Computed values

r²SCAN run on α-quartz GeO2 in P3121 finished: computed bandgap = 4.22 eV [observed: band gap 6.6 eV (hexagonal, quartz type)]
HISS+SOC run on Cs2NaTa3O9 in P-3m1 finished: computed bandgap = 3.72 eV
LDA run on Ga7AlAs7P in R3m finished: computed bandgap = 0.47 eV
PBEsol run on Na2PbHgCl6 in R3, +1.5% uniaxial strain along [1-100], other dimensions held finished: computed bandgap = 2.18 eV
r2SCAN+D3(BJ)-ATM run on CaZnVO4 in Imma finished: computed bandgap = 0.39 eV
PBEsol run on MgTi2Pt2 in Immm finished: computed bandgap = 0.00 eV
HSE06 run on Sr4SeTe3 in Cmmm, on the lattice of Ba4SeTe3 finished: computed bandgap = 2.82 eV
GW (G0W0@r2SCAN) run on Ga7P3As3Sb in R3m finished: computed bandgap = 0.87 eV
HSE06 run on PbCd4Se5 in Imm2, +1.8% shear strain between [100] and [010] finished: computed bandgap = 1.90 eV
SOGGA11 run on Sn2Si3 in R3m finished: computed bandgap = 0.00 eV
HSE06 run on CeSnO4 in P4/mmm, -3% biaxial strain in the (001) plane finished: computed bandgap = 2.31 eV
HSE06 run on Zr2CSi in Pmc21 finished: computed bandgap = 0.00 eV
HSE06 run on half-Heusler NbIrSn finished: computed bandgap = 1.33 eV
LAK run on SrAl2C2 in P-3m1, +0.5% biaxial strain in the (0001) plane finished: computed bandgap = 0.87 eV
HSE12s run on Ca2Mn2Ge2C in C2/m finished: computed bandgap = 0.00 eV
HSE06 run on BaAlAu2Zn in I-4m2 finished: computed bandgap = 0.00 eV